Simulation summary

At the rev-vdW-DF2 level, RhCl(PF3)2 adsorbed on Rh(111) precovered with 7.6 CO per nm² (1.57 nm² cell) shows a shortest bond between an Rh atom of the adsorbate and an Rh atom of the surface of 2.58 Å, a shortest Cl–Rh bond length between adsorbate and surface of 2.37 Å, a length of the Rh–Cl bond in the adsorbed state of 2.44 Å, a longest Rh-P bond length in the adsorbate of 2.21 Å and a longest F-P bond length in the adsorbate of 1.58 Å.